Calculated properties

Q: What does optB88-vdW//rev-vdW-DF2 give for the reaction OH* → H* + O* on Al/Ni-terminated NiAl(110) (remark: the same calculation in rev-vdW-DF2 missed its lab check)?
A: The forward barrier E_a,fwd, referenced to the adsorbed reactant is 0.88 eV.

Q: What does rev-vdW-DF2 give for Mo(cyclo[CCHCHCHCHCH]) adsorbed on Mo(321) precovered with 7.2 C per nm² (slab cell with a surface area of 1.11 nm²) (remark: this method missed its lab check on clean surfaces; the surface itself rearranges; the layer rearranges into a higher form than its reference, and a lower one may exist)?
A: The ΔE_f (vs. Mo(s), CH₄(g), H₂(g)) is 4.31 eV and the E_ads − E_ads(clean surface), positive if weaker is -0.37 eV.

Q: What does ωB97X-D3(BJ) give for gaseous W(vinyl)Cl5⁻ (doublet, anion of: pentachloro(vinyl)tungsten)?
A: The Hirshfeld charge of the tungsten atom is 0.46 e, the Hirshfeld charge on the vinyl group is -0.29 e, the minimum Hirshfeld charge on a single Cl atom is -0.31 e, the most positive Cl net atomic charge by Hirshfeld partitioning is -0.17 e, the Hirshfeld spin population ρ_spin(W) is 0.78 and the Hirshfeld spin population of the vinyl group is 0.04.

Q: What does DFT-r2SCAN give for the Σ13 (320)[001] symmetric tilt grain boundary in rutile TiO2 (remark: may depend on the cell's size)?
A: The nearest-neighbor O-O distance is 2.43 angstrom, the d_min(O-Ti) is 1.74 angstrom and the nearest-neighbor Ti-Ti distance is 2.95 angstrom.

Q: What does LAK give for an N vacancy in a sandwich of amorphous Ta₂O₅ between TiN(001) electrodes (electrode termination layer at interface 1, bonded to 1 Ta and 5 Ti atoms, sheet density 8.6×10¹³/cm²) (remark: one site in one model; not checked against measurements)?
A: The defect formation energy for electrons exchanged with the electrode Fermi level, with respect to N₂ molecules is 3.34 eV.

Q: What does HISS give for a Si dangling bond back-bonded to two O atoms and one Si atom near the SiO₂/Si₀.₇₅Ge₀.₂₅(110) interface (Si₀.₇₅Ge₀.₂₅ strained to Si) (1.4 Å into the amorphous SiO2 from interface 1, total charge 0, reaction: Si• + HF → Si-F + H) (remark: one path at one site in one model; not checked against measurements)?
A: The IS energy referenced to the separated reactants, neutral dangling bond and gas-phase HF is 0.38 eV, the ΔE_TS vs. DB⁰ + HF(g) is 1.33 eV, the energy change from the isolated neutral dangling bond and gaseous HF to the final state is -0.68 eV and the total-energy change from separated reactants to separated products is -0.73 eV.

Task: estimate the r²SCAN-D4/SMD//B3LYP-D4 result for the reaction in which HF₂⁻ cleaves the Si–O bond of the borosilicate glass model fragment Si(OH)₃-OB(OH)₂ in an aqueous medium (3 additional explicit water molecules, 1 M etchant, associative mechanism) (remark: this method missed its lab check).
Answer: G(product complex) − G(separated reactants) at 25 °C -20.7 kJ/mol

Task: estimate the DFT-PBEsol result for a Zn-vacancy complex in bcc tungsten (most stable configuration on the diffusion path) (remark: this method missed its lab check).
Answer: Ω_rel -7.1 Å^3

Task: estimate the LAK on r²SCAN geometries result for a Zn atom (bonded to 5 O; 2.47 Å from the defect) at interstitial H (charge -1; as a hydroxyl; nearest metals Ga at 2.5 Å, Zn at 2.5 Å, Ga at 2.9 Å, Zn at 2.9 Å and Zn at 3.2 Å) in InGaZnO₄ (amorphous, low density, 4.75 g/cm³) (remark: such values missed their lab check; a learned potential made the glass; metals trap two of the electrons, and in HSE06 such forms are almost never as stable as charge +1; includes a lasting rearrangement of the glass).
Answer: electric quadrupole interaction constant C_Q(⁶⁷Zn) -17.7 MHz

Task: estimate the RPBE//rev-vdW-DF2 result for cyclo[C(CH₂CH₃)(SiH₂)CHCHCHCH] adsorbed on the Ni-terminated (100) surface of δ-Ni₂Si (lattice axes b < a < c) (remark: the same calculation in rev-vdW-DF2 missed its lab check).
Answer: formation energy referenced to gas-phase CH₄, SiH₄ and H₂ 6.95 eV

Q: What does optB88-vdW//rev-vdW-DF2 give for the reaction Al(N(CH3)2)2* → Al(N(CH3)2)* + N(CH3)2* on Al-terminated RuAl(100) (remark: the same calculation in rev-vdW-DF2 missed its lab check)?
A: The forward barrier E_a,fwd, referenced to the adsorbed reactant is 0.92 eV.

Task: estimate the HSE06 ΔSCF on r²SCAN+rVV10 geometries result for a Br atom (in Br3Hf; bonded to Hf, and to Hf of the surface; one of 2 alike) of reacted HfBr4 (split into Br3Hf (on Hf and O) and Br (on Hf)) on hydroxylated monoclinic HfO₂(1̄11) surface (2.3 terminal OH/nm², 2.3 bridging OH/nm²) (at a coverage of 0.76/nm²) (remark: not checked against measurements; other products may be lower).
Answer: Br 3d5/2 binding energy shift relative to Br bonded to Hf in gas-phase HfBr₄ -1.97 eV

Q: What does r²SCAN-D4/SMD//B3LYP-D4 give for Si-N bond breaking by HF₂⁻ (aqueous, SiO_xN_y cluster model Si(OSiH₃)(NH₂)₂-NHSiH₃) (3 additional explicit water molecules, 1 M etchant, associative mechanism) (remark: this method missed its lab check; in ωB97M-V/SMD it lies below a neighboring minimum, so is no barrier from that side)?
A: The Gibbs free energy change from the isolated reactants to the second transition state (hydrogen transfer) at 25 °C is 29.0 kJ/mol and the relative Gibbs energy of the third transition state (hydrogen transfer, 25 °C, separated reactants = 0) is 32.2 kJ/mol.

Q: What does optB88-vdW//rev-vdW-DF2 give for CH₂CH₂CH₂C on Ir(111) (remark: the same calculation in rev-vdW-DF2 missed its lab check)?
A: The formation energy (reference species: CH₄(g), H₂(g)) is 2.26 eV.

Q: What does r²SCAN+rVV10 give for the reaction SiH2Cl* → SiHCl* + H* (decomposition of an adsorbed fragment; the group's H moves to a surface Si atom that is three or more bonds from its site, and its Si atom bonds to a surface Si atom that is two bonds from its site) at the two atoms of one dimer (Si-SiH2Cl and Si-Cl) on otherwise clean Si(001)-2×1 (2.36 nm² cell) (remark: a bare dimer is flat rather than buckled in some state)?
A: The d(H-Si) of the new bond, product is 1.49 angstrom and the Si-Si bond length of the newly formed bond in the product is 2.42 angstrom.

Task: estimate the DFT-r2SCAN result for O bound to the Ir vacancy in IrAl (#221) (oxygen with 4 Al and 1 Ir in its coordination shell) (remark: the real crystal is probably full of vacancies, unlike this ideal one; rough, from a coarse k-mesh).
Answer: Ω_rel -2.5 Å^3

Q: What does harmonic transition-state theory on RPBE//rev-vdW-DF2 give for the reaction Si2H6* → 2 SiH3* on Si-terminated C54-TiSi2(111) (remark: no saddle, as the path falls straight to the products; the reactant is unbound in this method, so this means little)?
A: The log10 k_f(200 °C) in s⁻¹ is 4.9, the log10 k_f(300 °C) in s⁻¹ is 6.0 and the log10 k_f(400 °C) in s⁻¹ is 6.7.

Task: estimate the RPBE//rev-vdW-DF2 result for the acac-release step SiHOC(CH₃)(CHC(CH₃)(O))* ⟶ acac* + SiH* at the Ni(111) surface (acac: acetylacetonate).
Answer: forward barrier E_a,fwd, referenced to the adsorbed reactant 0.71 eV

Task: estimate the r²SCAN+rVV10 result for the reaction [C2H4S2]H* + Ru(EtCp)2 → [C2H4S2]Ru(EtCp)* + EtCpH (Ru(EtCp)2 = bis(ethylcyclopentadienyl)ruthenium) at a full inhibitor layer of 1,2-ethanedithiol (bound by ethanedithiol → C2H5S2* + ½ H2; 3.2 per nm²) on clean ruthenium (0001) surface (in-plane cell area 1.57 nm²).
Answer: r‡(H–C) for the reacting atoms 1.47 angstrom, r‡(Ru–S) for the reacting atoms 2.34 angstrom, r‡(S–H) for the reacting atoms 1.56 angstrom, shortest reacting Ru–C bond distance in the transition-state structure, of 5 2.16 angstrom and longest of 5 reacting Ru–C distances in the TS geometry 3.11 angstrom

Task: estimate the ωB97M-V//ωB97X-D3(BJ) result for the gas-phase dissociative electron attachment e⁻ + InH(OH) → In(OH)⁻ + H (remark: not checked against measurements).
Answer: thermodynamic threshold energy at 0 K 0.86 eV

Q: What does RPBE//rev-vdW-DF2 give for the reaction SiI2* → SiI* + I* on Si-terminated Mo3Si(110) (remark: not checked against measurements)?
A: The ΔE of reaction with adsorbates at infinite separation is -0.31 eV.

Q: What does ωB97M-V/C-PCM//B3LYP-D4 give for the aqueous cleavage of the Si-H bond of Si(OSiH3)3-H (a cluster model of silicon's native oxide) by HF with HCl (associative mechanism, 3 additional explicit waters, preformed etchant complex at 1 mol/L) (remark: this method missed its lab check; the change with temperature is unreliable)?
A: The log10 of the reaction rate per bond in 1/s from the Eyring equation at 80 °C with the preassociated etchant complex at 1 M is -2.4.

Q: What does r²SCAN on rescaled PBEsol geometries give for a suspended 0.46 nm diameter [110]-oriented nanowire of cobalt aluminide (CoAl) (#221) (6 atoms per unit cell, composition Al₃Co₃) (remark: this method missed its lab check on elements' work functions; partly reconstructed from the ideal cut)?
A: The Φ is 4.10 eV.

Task: estimate the PBE0-D3(BJ) on r²SCAN+rVV10 geometries result for one He atom in OSG (SiCOH) with two methyl groups per three Si atoms (modeled as Si₂₇C₁₈O₄₅H₅₄) (single-cell bottleneck, center-to-nearest-atom distance 1.88 Å in the pristine glass, closest approach 2.03 Å between He and H) (remark: not checked against measurements; the glass is a bond-switching model).
Answer: permeation energy barrier ΔE_perm (top of the easiest pathway through the glass, with the free gas as zero) 0.16 eV and diffusion activation energy E_D (maximum along the most favourable pathway through the glass, measured from the most stable site) 0.19 eV

Task: estimate the DFT-r2SCAN result for one added water molecule (whole or as two hydroxyls) in amorphous In-Zn oxide (In:Zn = 2:1) (at a site beside a void where it rests at charge 0 as two hydroxyls, with O bonded to In at 2.19 Å, In at 2.22 Å, In at 2.29 Å, and O bonded to In at 2.14 Å, In at 2.22 Å, In at 2.50 Å, Fermi level at the conduction band minimum, against water vapour) (remark: a learned potential made the glass; not checked against measurements, and a related check on crystals missed; without dispersion; one site in one model).
Answer: E_form, charge state 0 -0.94 eV

Task: estimate the r²SCAN+rVV10//rev-vdW-DF2 result for the reaction iPr-amd* + HCOOH* → HiPr-amd* + HCOO* on Cu(111) (HiPr-amd: N,N'-diisopropylacetamidine, iPr-amd: N,N'-diisopropylacetamidinate) (remark: not checked against measurements).
Answer: ΔE of reaction with adsorbates at infinite separation -0.57 eV

Task: estimate the ωB97M-V//ωB97X-D3(BJ) result for gaseous IrO(OH) (name: hydroxooxoiridium) (remark: not checked against measurements).
Answer: ionization energy without geometry relaxation 9.71 eV, AIE 9.67 eV, vertical electron affinity EA_v 1.34 eV and AEA 1.96 eV

Q: What does PBE0-D3(BJ)//ωB97X-D3(BJ) give for the gas-phase dissociative ionization e⁻ + CH2=NH → CH2⁺ + NH + 2 e⁻ (parent molecule: methanimine)?
A: The thermodynamic threshold energy at 0 K is 17.01 eV.

Task: estimate the transition-state theory on HSE06-D3(BJ)//r²SCAN+rVV10 with a ωB97M-V cluster correction result for the reaction O-H* + MoO2Cl2 → O-MoO2Cl* + HCl (first ligand exchange) on 4H-SiC(0001), with one OH on each top Si atom (in-plane supercell area 0.98 nm²) (remark: r2SCAN+rVV10 missed its lab check on barriers; a higher saddle may lie on the way; on the hexagonally stacked one of this polytype's two terraces).
Answer: log10 of the reaction rate per free site in s⁻¹ from the gas at 1 Torr and 100 °C -4.0, log10 of the reaction rate per free site in s⁻¹ from the gas at 1 Torr and 200 °C -3.4, log10 of the reaction rate per free site in s⁻¹ from the gas at 1 Torr and 300 °C -2.9, log10 of the reaction rate per free site in s⁻¹ from the gas at 1 Torr and 400 °C -2.6, log10 of the rate constant in s⁻¹ from the adsorbed state at 100 °C 1.8 and log10 of the rate constant in s⁻¹ from the adsorbed state at 200 °C 3.7

Task: estimate the ωB97M-V//ωB97X-D3(BJ) result for gaseous SnH(OMe)3 (name: hydridotrimethoxotin).
Answer: contribution of tin 5p atomic orbitals to the molecular orbital holding the excess electron in the relaxed anion 36 %, contribution of oxygen 2p atomic orbitals to the molecular orbital holding the excess electron in the relaxed anion 28 %, contribution of tin 5s atomic orbitals to the molecular orbital holding the excess electron in the relaxed anion 23 %, contribution of hydrogen 1s atomic orbitals to the molecular orbital holding the excess electron in the relaxed anion 5 % and rms radius of the added electron's orbital at the anion equilibrium geometry 2.0 angstrom

Task: estimate the BEEF-vdW + harmonic transition-state theory on rescaled rev-vdW-DF2 geometries and vibrations result for inward diffusion of B at the ferromagnetic Co(0001) surface (B at 2.1 at./nm², from its strongest binding site on the surface to its strongest within 2.15 Å below it) (remark: not checked against measurements).
Answer: log₁₀[k(200 °C)/s⁻¹] -1.8, log₁₀[k(300 °C)/s⁻¹] 0.8 and log₁₀[k(400 °C)/s⁻¹] 2.5

Task: estimate the DFT (LDA) result for wz-AlN with Si and compensating vacancies on 6.25% and 2.08% of the cation lattice sites, respectively ((0001) thin film under -1% biaxial strain, one quasirandom Al₄₄Si₃N₄₈ supercell) (remark: not checked against measurements).
Answer: ε_⊥^S (static, E ⊥ c) 8.11 and static dielectric constant along c at fixed strain 9.54